First-principles data

crystal  symmetry  method  remark  mixing energy relative to CsRbV2N4 and CsRbNb2N4 in the F-43m structure [meV per atom]
CsRbNbVN4  F-43m, cubic  BEEF-vdW  doubtful: the cell and its end members may not have kept one structure  5.178